Simulation summary

Formula  Symmetry  System  Functional  Remark  Result
TaNb2W8  C2/m  (001) surface, 13.7 Å film  r2SCAN+SOC  -  density of states N(E) averaged over approximately E_F ± 0.2 eV 0.633 states/eV per atom
CaCo2As2(100) surface  P4/nmm  8.1 Å film  DFT (LDA)  -  density of states N(E) averaged over approximately E_F ± 0.2 eV 0.856 states/eV per atom; max. atomic spin moment m_s 0.008 μ_B
SrSn4  Cmcm  -  DFT-PBEsol  doubtful: it relaxed to a cell whose proportions differ from the given one's by over 8%  density of states N(E) averaged over approximately E_F ± 0.2 eV 0.541 states/eV per atom
RuPt(10-11) surface  R-3m  4.7 Å film  DFT-PBEsol  -  density of states N(E) averaged over approximately E_F ± 0.2 eV 1.308 states/eV per atom
BaMg5Ga2(100) surface  Immm  11.2 Å film  DFT-PBEsol  -  density of states N(E) averaged over approximately E_F ± 0.2 eV 0.546 states/eV per atom
Ti4Mo3  -  film, in (10-11) orientation,, about 11 Å thick ({433} on the underlying cubic axes)  HSEsol  -  density of states N(E) averaged over approximately E_F ± 0.2 eV 0.938 states/eV per atom
Ca2Cu2Ga  -  film, in (100) orientation,, about 8 Å thick  AM05  -  density of states N(E) averaged over approximately E_F ± 0.2 eV 0.463 states/eV per atom
Y3PtIn5  P-62m  -  r2SCAN+SOC  -  density of states N(E) averaged over approximately E_F ± 0.2 eV 0.262 states/eV per atom
W5Ag3(010) surface  Immm  11.3 Å film  DFT-r2SCAN  -  density of states N(E) averaged over approximately E_F ± 0.2 eV 0.815 states/eV per atom
TiTa2Ge2(100) surface  P4/mbm  13.4 Å film  DFT-r2SCAN  -  density of states N(E) averaged over approximately E_F ± 0.2 eV 0.561 states/eV per atom
Y2Pd2Ga  P4/mbm  (101) surface, 11.5 Å film  r2SCAN+D3(BJ)-ATM  -  density of states N(E) averaged over approximately E_F ± 0.2 eV 0.585 states/eV per atom
TiIn(001) surface  Pmma  10.2 Å film  HSEsol  -  density of states N(E) averaged over approximately E_F ± 0.2 eV 0.880 states/eV per atom
ZrNb2Mo2(001) surface  Cmcm  9.3 Å film  DFT-HSE06  -  density of states N(E) averaged over approximately E_F ± 0.2 eV 0.923 states/eV per atom
TiHfCN  P4/mmm  -  BLYP  -  density of states N(E) averaged over approximately E_F ± 0.2 eV 0.296 states/eV per atom; average v_F 6.636 10⁵ m/s
Hf2ZrNbN4(11-20) surface  P-6m2  4.6 Å film  r2SCAN+SOC  -  density of states N(E) averaged over approximately E_F ± 0.2 eV 0.646 states/eV per atom
LaVN2  P3121  (10-10) surface, 16.0 Å film  DFT-HSE06  -  density of states N(E) averaged over approximately E_F ± 0.2 eV 0.249 states/eV per atom; DOS spin polarization near E_F 19.77 %; max. atomic spin moment m_s 1.224 μ_B
YRh2Sn(100) surface  I4/mmm  6.7 Å film  DFT-PBEsol  doubtful  density of states N(E) averaged over approximately E_F ± 0.2 eV 0.632 states/eV per atom
CaNiIn2  -  (001) film, about 8 Å thick, with Cd for the outermost In  AM05  -  density of states N(E) averaged over approximately E_F ± 0.2 eV 0.541 states/eV per atom
Ba2Ca3Ag2(001) surface  C2/m  8.8 Å film  DFT-r2SCAN  -  density of states N(E) averaged over approximately E_F ± 0.2 eV 0.844 states/eV per atom
TaRh2Ni(100) surface  I4/mmm  3.9 Å film  mBEEF  -  density of states N(E) averaged over approximately E_F ± 0.2 eV 0.805 states/eV per atom
Mn3Co4Ga(100) surface  I4/mmm  9.9 Å film  DFT-r2SCAN  -  density of states N(E) averaged over approximately E_F ± 0.2 eV 0.761 states/eV per atom; DOS spin polarization near E_F 17.08 %; max. atomic spin moment m_s 3.606 μ_B
YPt4Ge  -  film, in (001) orientation,, about 14 Å thick (on the ordered crystal's own axes), with Sc for the outermost Y  DFT-PBEsol  -  density of states N(E) averaged over approximately E_F ± 0.2 eV 0.442 states/eV per atom
Sc2As  P-62m  -  r2SCAN+rVV10  -  density of states N(E) averaged over approximately E_F ± 0.2 eV 1.060 states/eV per atom
La3AlO  Cmcm  -  DFT-PBEsol  -  density of states N(E) averaged over approximately E_F ± 0.2 eV 0.890 states/eV per atom; modulus of rigidity (Hill average) 28.67 GPa; Young's modulus (Voigt–Reuss–Hill average) 74.38 GPa; Voigt-Reuss-Hill Poisson ratio ν_VRH 0.297; aggregate compressional wave velocity V_P 4.006 km/s; S-wave velocity of the polycrystalline material 2.151 km/s